Computed values

Task: estimate the r2SCAN result for trigonal K2SnF6 (P-3m1).
Answer: electronic permittivity 2.06, lowest optical vibration at Γ -23 cm⁻¹ and highest vibration at Γ, with the longitudinal shift 600 cm⁻¹

Q: What does r2SCAN give for trigonal K2GeF6?
A: The electronic permittivity is 2.03, the lowest optical vibration at Γ is 87 cm⁻¹ and the highest vibration at Γ, with the longitudinal shift is 646 cm⁻¹.

Task: estimate the r2SCAN result for Cs2HfF6 (P-3m1).
Answer: electronic permittivity 2.28

Q: What does r2SCAN give for cubic Sr2YSbO6 (Fm-3m)?
A: The electronic permittivity is 3.67, the lowest optical vibration at Γ is -170 cm⁻¹ and the highest vibration at Γ, with the longitudinal shift is 819 cm⁻¹.